{"compound": "trigonal VHfTaC3", "space_group": "P3m1", "system": "neutral Ta on the vanadium site, 24 atoms per supercell", "method": "PBEsol+DMFT", "largest persistent d-electron local moment in the paramagnet [μ_B]": 0.201, "maximum instantaneous local moment of a d shell [μ_B]": 1.766}
{"compound": "monoclinic Ba4CoNi3Ga8", "space_group": "Cm", "method": "HISS", "DOS within ~0.4 eV of E_F [states/eV per atom]": 0.472}
{"compound": "monoclinic Co3Ni5", "space_group": "P2/m", "method": "EAM (force field)", "G_VRH [GPa]": 76.96, "VRH-averaged elastic modulus E [GPa]": 202.0, "Poisson's ratio ν_H in the Hill approximation": 0.312, "v_L (polycrystal) [km/s]": 5.637, "polycrystalline shear wave velocity [km/s]": 2.944, "Debye temperature derived from elastic moduli [K]": 441.0}
{"compound": "IrRh2Ni2Al5", "space_group": "P4/mmm", "system": "(110) surface, 8.3 Å film", "method": "r2SCAN meta-GGA", "DOS within ~0.2 eV of E_F [states/eV per atom]": 0.428}
{"compound": "Nb5Fe", "space_group": "C2/m", "method": "r²SCAN+rVV10", "magnetic moment [Bohr magnetons per atom]": 0.09}
{"compound": "rock salt GaN(110) surface", "system": "13.4 Å thick layer", "method": "HSE06 hybrid DFT", "theoretical lowest direct bandgap [eV]": 1.040, "expt.": "bulk GaN (hexagonal, P63mc): band gap = 3.45 eV"}
{"compound": "Sn3Ge13", "space_group": "Cm", "system": "neutral Ge vacancy (site 4 of 13), 48-atom cell, Ge-rich", "method": "r2SCAN meta-GGA", "E_form [eV]": -0.27}
{"compound": "monoclinic FrVTe2", "space_group": "C2/c", "system": "Cs substitutional on Fr, with 25% cesium", "method": "r²SCAN+D3(BJ)-ATM", "net spin magnetisation per cell [μ_B]": 8, "maximum local spin moment [μ_B]": 2.101}
{"compound": "tetragonal LiBaBi", "space_group": "P4/nmm", "system": "neutral Bi monovacancy, 24 atoms per supercell", "method": "HSE06 hybrid DFT", "theoretical energy gap between occupied and unoccupied states [eV]": 0.000}
{"compound": "BaSr2In3", "system": "slab cut parallel to the (101) plane, approx. thickness: 8 Å, orientation: {310} (parent cubic basis), substitution: Ga for outermost In", "method": "HSE12s", "DOS within ~0.2 eV of E_F [states/eV per atom]": 0.564}
{"compound": "trigonal MgAgCl3", "space_group": "P-31m", "method": "N12", "average ε_∞": 3.242, "isotropically averaged refractive index n(λ → ∞)": 1.800, "extraordinary minus ordinary refractive index": -0.075}
{"compound": "GeSe", "space_group": "Cm", "system": "neutral Se vacancy (4-fold site), 30-atom cell, Ge-rich", "method": "r²SCAN+SOC", "remark": "doubtful: it includes the strain energy of another functional's geometry", "E_form [eV]": 1.64}
{"compound": "tetragonal KAg2SbSe4", "space_group": "I-42m", "system": "neutral Ag monovacancy, 32 atoms per supercell", "method": "GGA-PBEsol", "DOS within ~0.4 eV of E_F [states/eV per atom]": 0.254}
{"compound": "cubic Mg7TiH16", "space_group": "Fm-3m", "system": "neutral Mg monovacancy (site 2 of 2), 24 atoms per supercell", "method": "LAK", "DOS within ~0.4 eV of E_F [states/eV per atom]": 0.111, "net spin magnetisation per cell [μ_B]": 0.666, "maximum local spin moment [μ_B]": 0.528}
{"compound": "orthorhombic Ba2AuCu(010) surface", "space_group": "Amm2", "system": "11.3 Å thick layer", "method": "DFT-LDA", "theoretical band-gap energy [eV]": 0.00}
{"compound": "TaMnPt2", "space_group": "I4/mmm", "method": "r2SCAN meta-GGA", "DOS within ~0.2 eV of E_F [states/eV per atom]": 0.510, "Fermi velocity averaged over the Fermi surface [10⁵ m/s]": 5.295, "spin polarisation near the Fermi level [%]": -38.47, "maximum local spin moment [μ_B]": 3.378}
{"compound": "tetragonal Ta5Fe(101) surface", "space_group": "P4/mmm", "system": "9.1 Å thick layer", "method": "PBEsol+DMFT", "largest persistent d-electron local moment in the paramagnet [μ_B]": 0.600, "maximum instantaneous local moment of a d shell [μ_B]": 1.851, "quasiparticle mass renormalization": 1.206}
{"compound": "rhombohedral RbSnCl3", "space_group": "R-3", "system": "Tl substitutional on Sn, with 25% thallium", "method": "DD-r²SCANH", "remark": "doubtful", "theoretical largest spacing between adjacent energy levels near the Fermi level [eV]": 2.585}
{"compound": "CrZnSF5", "space_group": "P1", "system": "Hg substituting for Zn (4-fold site), 1 in 4", "method": "PBEsol+DMFT", "largest persistent d-electron local moment in the paramagnet [μ_B]": 2.932, "maximum instantaneous local moment of a d shell [μ_B]": 3.015}
{"compound": "rhombohedral Pd2NiAu(10-10) surface", "space_group": "R-3m", "system": "4.0 Å thick layer", "method": "GGA-PBEsol", "magnetic moment [Bohr magnetons per atom]": 0.37}
{"compound": "monoclinic BaCF", "space_group": "C2/m", "system": "B substitutional on C, sublattice concentration 1/8", "method": "GGA-PBEsol", "remark": "doubtful: the cell isn't fully relaxed", "ΔE_sub [eV]": 2.28}
{"compound": "CaMg3", "space_group": "P63/mmc", "system": "(10-11) surface, 7.9 Å film", "method": "r2SCAN meta-GGA", "DOS within ~0.2 eV of E_F [states/eV per atom]": 0.721}
{"compound": "tetragonal Cs4RbCuO2Se", "space_group": "P4/mmm", "system": "Ba substitutional on Rb, sublattice concentration 1/4", "method": "HSE06 hybrid DFT", "theoretical largest spacing between adjacent energy levels near the Fermi level [eV]": 1.599, "net spin magnetisation per cell [μ_B]": 1, "maximum local spin moment [μ_B]": 0.033}
{"compound": "Cr3Si-type Mo3Si", "system": "Co substitutional on Mo, sublattice concentration 1/24", "method": "PET-OMat-S (machine-learned potential)", "ΔE_sub [eV]": 0.99}